Computed values

1. lithium zinc thiophosphate [I-4]: derived from r2SCAN and from AFQMC on cohesion (with the RPA's size correction) volume-normalised AFQMC cohesive energy 0.1622 eV/Å³
2. CuGaGeS4 [I-4]: derived from r2SCAN and from AFQMC on cohesion (with the RPA's size correction) volume-normalised AFQMC cohesive energy 0.1914 eV/Å³
3. CaAg2S2 [P-3m1]: derived from r2SCAN and from AFQMC on cohesion (with the RPA's size correction) volume-normalised AFQMC cohesive energy 0.1786 eV/Å³
4. NaSrP [F-43m]: derived from r2SCAN and from AFQMC on cohesion (with the RPA's size correction) volume-normalised AFQMC cohesive energy 0.1038 eV/Å³
5. half-Heusler lithium zinc arsenide: derived from r2SCAN and from AFQMC on cohesion (with the RPA's size correction) volume-normalised AFQMC cohesive energy 0.151 eV/Å³
6. Li2BaTe2 [P-3m1]: derived from r2SCAN and from AFQMC on cohesion (with the RPA's size correction) volume-normalised AFQMC cohesive energy 0.1118 eV/Å³
7. ZnAlBS4 [I-4]: derived from r2SCAN and from AFQMC on cohesion (with the RPA's size correction) volume-normalised AFQMC cohesive energy 0.226 eV/Å³
8. thortveitite (scandium disilicate): derived from r2SCAN and from AFQMC on cohesion (with the RPA's size correction) volume-normalised AFQMC cohesive energy 0.5925 eV/Å³
9. LiCaP [Pnma]: derived from r2SCAN and from AFQMC on cohesion (with the RPA's size correction) volume-normalised AFQMC cohesive energy 0.1833 eV/Å³
10. ZrSiO4 [I41/amd]: derived from r2SCAN and from AFQMC on cohesion (with the RPA's size correction) volume-normalised AFQMC cohesive energy 0.6504 eV/Å³
11. MgAl2GeN4 [Pmn21]: derived from r2SCAN and from AFQMC on cohesion (with the RPA's size correction) volume-normalised AFQMC cohesive energy 0.472 eV/Å³
12. NaBeP [P63/mmc]: derived from r2SCAN and from AFQMC on cohesion (with the RPA's size correction) volume-normalised AFQMC cohesive energy 0.1924 eV/Å³